Calculated properties

optB88-vdW predicts that SnPbGe2Se4 (P4/mmm) has a Debye temperature from elastic wave velocities of 252.4 K.
MACE-MPA-0 (machine-learned potential) predicts that BaPbTiSnO$_6$ (Imm2, no. 44) has a Debye temperature from elastic wave velocities of 303.6 K.
PET-OMAD-S (machine-learned potential) gives L12 Pd$_3$Au (Pm$\bar{3}$m, no. 221) a Debye temperature from elastic wave velocities of 228.7 K.
PBEsol gives CrAu$_3$ (Pm$\bar{3}$m, no. 221) a Debye temperature from elastic wave velocities of 184.7 K.
SevenNet-0 (machine-learned potential) gives Ni$_8$TiGeSi$_6$ (R3, no. 146) a Debye temperature from elastic wave velocities of 282.8 K.
PET-OMat-S (machine-learned potential) predicts that Zn$_3$InSe$_3$S (P4/mmm, no. 123) has a Debye temperature from elastic wave velocities of 287.2 K.
MACE-MPA-0 (machine-learned potential) predicts that HfZrTiSiO$_8$ (I$\bar{4}$m2, no. 119) has a Debye temperature from elastic wave velocities of 522.5 K.
PBEsol predicts that Ag$_3$In$_2$BiO$_6$ (C2/m, no. 12) has a Debye temperature from elastic wave velocities of 254.8 K.
PET-OMAD-S (machine-learned potential) predicts that WSnTeSe$_3$ (C2/m, no. 12) has a Debye temperature from elastic wave velocities of 162.3 K.
MACE-MPA-0 (machine-learned potential) predicts that SnGeSi$_4$O$_{12}$ (C2, no. 5) has a Debye temperature from elastic wave velocities of 421.1 K.
MACE-MPA-0 (machine-learned potential) gives ordered Ba$_{0.5}$Sr$_{0.5}$Hf$_{0.5}$Ti$_{0.5}$O$_3$ (Pmm2, no. 25) a Debye temperature from elastic wave velocities of 490.7 K.
PET-OMat-S (machine-learned potential) predicts that ordered Al$_{2.5}$Ga$_{0.5}$N$_2$P (P31m, no. 157) has a Debye temperature from elastic wave velocities of 668.9 K.